monoclinic Ga$_2$Se$_3$, Zn atom occupying a Ga lattice site (Zn$_\text{Ga}$)
functional: the study of a defect in HSE06 (with r2SCAN's lattice and size correction)
HSE06 donor ionization energy: 1.99 eV
defect acceptor charge transition level (CTL) relative to E$_V$ from the HSE06 hybrid functional: 0.37 eV
deepest defect level from the nearest band edge (HSE06): 0.37 eV

Zn$_4$MgTe$_5$ (space group I$\bar{4}$)
functional: HSE06 hybrid DFT
calculated minimum direct band gap: 2.50 eV

Ti$_7$HfN$_8$ (space group Fm$\bar{3}$m)
functional: r2SCAN meta-GGA
formation energy: -1.93 eV/atom

Cd$_8$Mg$_3$CaTe$_{12}$ (space group P1)
functional: HSEsol
formation energy: -0.73 eV/atom

Ga$_2$Cu$_3$Pd$_3$ (space group Pmmm), (111) surface plane
functional: r2SCAN meta-GGA
work function: 4.54 eV

Ba2Ag7 (space group R-3m)
functional: r2SCAN meta-GGA
formation energy: -0.17 eV/atom

Nd$_2$As$_4$O$_9$ (space group P$\bar{1}$)
functional: HSE06 hybrid DFT
remark: 4f levels left out
calculated bandgap energy: 4.52 eV

CrPr$_7$Cs$_{24}$O$_{24}$ (space group Cm)
functional: r2SCAN0
remark: 4f levels left out
calculated bandgap energy: 1.56 eV

InHg$_2$CuS$_4$ (space group Pmn2$_1$), neutral S vacancy (V$_\text{S}$)
functional: r2SCAN+rVV10
vacancy-induced change in total magnetic moment: 0.00 μB

ZrCuSi (space group Pnma), (210) surface
functional: r2SCAN meta-GGA
remark: on (210), next to Cu and Zr
r2SCAN E$_{act}$ for H$_2$_ads dissociation: 0.36 eV
E$_{ads}$(dissociated H$_2$, adjacent fragments, r2SCAN): -0.86 eV
energy of the H$_2$ dissociation transition state with the r2SCAN functional: 0.00 eV

NiCo$_5$ (space group P$\bar{6}$2m)
functional: r2SCAN+rVV10
elongation of the equilibrium crystal shape: 1
flatness of the crystal's equilibrium form: 1.02
dominant facet family's share of the equilibrium crystal shape (ECS) area: 29 %
⟨γ⟩_Wulff: 2.861 J/m²
formation energy ΔE$_f$ for a 5 nm crystallite: 0.238 eV/atom
sphericity (Wulff construction): 0.97

SrAs$_2$S$_4$ (space group P1)
functional: HSE06 hybrid DFT
calculated minimum direct band gap: 2.25 eV
calculated band gap with SOC: 2.15 eV

BaLa$_2$Te$_5$O$_{14}$ (space group C2/c)
functional: r2SCAN meta-GGA
volumetric mass density: 5.77 g/cc
energy above the convex hull of competing phases: -7 meV atom⁻¹
E$_{coh}$ per atom: 4.79 eV/atom

Tl$_3$LiO$_2$ (space group C2/m)
functional: HSE06 hybrid DFT
calculated bandgap energy: 1.31 eV

Sn$_3$Hg$_2$Se$_8$ (space group C2/m)
functional: r2SCAN+rVV10
net spin moment: 0.00 μB/atom

AgPSe (space group Pnma)
functional: r2SCAN+rVV10
volumetric mass density: 5.39 g/cc
energy above the convex hull of competing phases: 62 meV atom⁻¹
E$_{coh}$ per atom: 3.20 eV/atom
DOS(E$_F$): 0.14 per eV per atom

CuNi$_2$Sc$_2$ (space group Immm)
functional: r2SCAN meta-GGA
volume per atom: 15.2 Å³ per atom

YMgAu (space group P-62m), (21-30) surface
functional: r2SCAN meta-GGA
E$_{surf}$: 1.18 J/m²

Y$_3$CBi (space group Pm$\bar{3}$m), (100) surface plane, slab: large
functional: r2SCAN meta-GGA
E$_{ads}$(H) from r2SCAN: -0.86 eV

anti-CdI2-type Ti$_2$O, neutral O vacancy (V$_\text{O}$)
functional: r2SCAN meta-GGA
vacancy-induced change in total magnetic moment: 0.00 μB

InHgPSe (space group Pmn2$_1$)
functional: r2SCAN meta-GGA
volumetric mass density: 6.46 g/cc
energy above the convex hull of competing phases: 16 meV atom⁻¹
E$_{coh}$ per atom: 2.53 eV/atom

AlAsO$_4$ (space group I$\bar{4}$)
functional: r2SCAN meta-GGA
volumetric mass density: 2.82 g/cc
energy above the convex hull of competing phases: 12 meV atom⁻¹
E$_{coh}$ per atom: 5.10 eV/atom
experimental value: AlAsO4 (trigonal, P3121): density = 3.359 g/cm³

Al$_3$Rh$_2$Sr (space group Cmcm)
functional: r2SCAN meta-GGA
elastic shear modulus: 46 GPa
Young's modulus E: 120 GPa

Sc3O4Br (space group Cmcm)
functional: r2SCAN meta-GGA
volume per atom: 14.1 Å³ per atom